Simulation summary

Compound & Space group & System & observed & Functional & WF [eV] \\
\hline
(110)-oriented Ti$_{2}$TaMo$_{3}$ surface & P4mm & 4.4 Å thick film & - & BEEF-vdW & 4.61 \\
MoPt3 & I4/mmm & (100) surface, 3.9 Å film & - & mBEEF & 5.68 \\
(010)-oriented Hf$_{2}$TiMoN$_{2}$ surface & Amm2 & 11.2 Å thick film & - & HISS & 3.75 \\
(100)-oriented ZrPd$_{2}$Al$_{5}$ surface & I4/mmm & 6.1 Å thick film & - & DFT-PBEsol & 4.54 \\
ScNbP & Pnma & (010) surface, 10.6 Å film & - & DFT-r2SCAN & 3.66 \\
(100)-oriented ordered Ga$_{0.7}$Al$_{0.3}$ surface & C2/m & 22.2 Å thick film & - & DFT-r2SCAN & 4.20 \\
(100)-oriented SrAuCuGe$_{2}$ surface & I-4m2 & 4.3 Å thick film & - & DFT-PBEsol & 3.70 \\
(10-10)-oriented SrAgIn surface & P-62m & 13.5 Å thick film & - & HISS & 2.59 \\
(11-20)-oriented titanium surface & R-3m & 7.2 Å thick film & Ti (P63/mmc): work function = 4.33 eV (approximate) & HSE12s & 3.36 \\
Ir$_{2}$Co$_{2}$NiAl$_{5}$ & - & thin (110)-oriented layer, thickness ≈ 8 Å, indexed as {101} in the underlying tetragonal cell, Si substituted for the outermost Al & - & DFT (LDA) & 4.63 \\
(100)-oriented VPd surface & P4/nmm & 9.2 Å thick film & - & PBEsol+SOC & 4.23 \\
TbPd2Ge2 & I4/mmm & (100) surface, 8.4 Å film & - & DFT-r2SCAN & 4.24 \\
Ca6NiAs2 & P-62m & (10-10) surface, 20.4 Å film & - & HISS & 2.47 \\
(100)-oriented LaCoNiAs$_{2}$ surface & I-4m2 & 6.1 Å thick film & - & DFT-PBEsol & 3.75 \\
(11-20)-oriented MgZr$_{3}$Rh$_{4}$ surface & R-3m & 11.4 Å thick film & - & DFT-PBEsol & 4.14 \\
(0001)-oriented Sc$_{4}$Ir$_{3}$ surface & R-3m & 7.3 Å thick film & - & DFT-r2SCAN & 2.79 \\